Simulation summary

Calculations on CsKTe3 (Imm2) with r2SCAN+rVV10 yield a mean atomic volume of 40 Å^3/atom.